DFT results

We ran HSE06 on r²SCAN geometries on an O atom (bonded to 1 In, 1 Ga and 2 Zn; to 1 In, 1 Ga and 1 Zn without the defect; 3.53 Å from the defect) at an O vacancy (charge 0; the missing O was bonded to 2 In and 1 Ga; nearest metals In at 1.9 Å, In at 1.9 Å, Ga at 3.0 Å, In at 3.1 Å and Ga at 3.5 Å) in InGaZnO4 with an amorphous structure (remark: such values missed their lab check; a learned potential made the glass) and found that its oxygen-17 quadrupolar coupling C_Q is 3.68 MHz.